TaN (space group P-6m2), Mn on Ta's site
functional: PBEsol on r2SCAN geometries
remark: not checked against measurements
solution energy of Mn relative to bulk Mn and bulk Ta: 2.29 eV